DFT results

formula	symmetry	system	method	maximum distance from In to its first-shell neighbors [Å]	average strain perpendicular to the loading direction [%]
ordered In0.75Ga0.25N	Pm	uniaxial strain ε = +0.8% along [010]	DFT (PBEsol)	2.200	-0.244